r2SCAN meta-GGA gives TaMg2N3(100) in Cmc21, no. 36 (10.1 Å film) a calculated band gap of 3.2 eV.